Calculated properties

When Ta substituting for Ti in TiNbB2 [Amm2] (1 in 7) is calculated with DFT (PBEsol) (remark: doubtful: it relaxed to a cell whose proportions differ from the given one's by over 8%), the density of states N(E) averaged over approximately EF ± 0.4 eV is 0.378 states/eV per atom.
When a Cr substitutional on Mo in W3Mo [Cmmm] (25% Cr-doped) is calculated with DFT (PBE), the density of states N(E) averaged over approximately EF ± 0.4 eV is 0.537 states/eV per atom.
We ran DFT (PBEsol) on the (10-10) hcp elemental cadmium surface (film 10.2 angstroms in thickness) and found that its density of states N(E) averaged over approximately EF ± 0.4 eV is 0.346 states/eV per atom.
When an Al substitutional on Sn in SiSn [R-3m] (25% Al-doped) is calculated with WC, the density of states N(E) averaged over approximately EF ± 0.4 eV is 0.256 states/eV per atom.
When a Ti substitutional on Nb in hexagonal niobium diboride (doped at 1 in 8, biaxially strained by +1.2% in the (0001) plane) is calculated with TPSS, the density of states N(E) averaged over approximately EF ± 0.4 eV is 0.306 states/eV per atom.
When NbMoW2Se8 [Pmm2] is calculated with optB88-vdW, the density of states N(E) averaged over approximately EF ± 0.4 eV is 0.333 states/eV per atom.
We ran DFT (r2SCAN) on a neutral Si vacancy in Ta3Ni2Si [Fd-3m] (24-atom cell) and found that its density of states N(E) averaged over approximately EF ± 0.4 eV is 0.802 states/eV per atom.
We ran DFT (PBE) on a neutral O interstitial in AuIn2 [P4/nmm] (24-atom cell) and found that its density of states N(E) averaged over approximately EF ± 0.4 eV is 0.370 states/eV per atom.
When a F substitutional on O (next to 3 Ru) in Ru3IrO8 [R-3] (1 out of 16) is calculated with r2SCAN+SOC, the density of states N(E) averaged over approximately EF ± 0.4 eV is 0.501 states/eV per atom.
We ran DFT (r2SCAN) on In substituting for Si in Mo3Si [Fm-3m] (1 in 8) and found that its density of states N(E) averaged over approximately EF ± 0.4 eV is 0.714 states/eV per atom.
We ran DFT (PBE) on N substituting for O (site 3 of 3) in RuIr3O8 [C2/m] (12.5% N) and found that its density of states N(E) averaged over approximately EF ± 0.4 eV is 0.450 states/eV per atom.
We ran DFT (PBEsol) on a Sn substitutional on In in Hf3InN4 [Pm-3m] (1 out of 4) and found that its density of states N(E) averaged over approximately EF ± 0.4 eV is 0.283 states/eV per atom.
When Sn9Si7 [Cmm2] is calculated with DFT (r2SCAN), the density of states N(E) averaged over approximately EF ± 0.4 eV is 0.045 states/eV per atom.
We ran DFT (r2SCAN) on TiCuAl4 [Cmmm] and found that its density of states N(E) averaged over approximately EF ± 0.4 eV is 0.413 states/eV per atom.
We ran DFT (PBE) on Cd substituting for Cu (site 1 of 2) in Cu3SbSe4 [I-42m] (16.7% Cd) (remark: doubtful: the average over energy may be far from the value at the Fermi level itself, and can even change the other way) and found that its density of states N(E) averaged over approximately EF ± 0.4 eV is 0.420 states/eV per atom.
When WMoN2 [P63/mmc] is calculated with DFT (r2SCAN), the density of states N(E) averaged over approximately EF ± 0.4 eV is 0.382 states/eV per atom.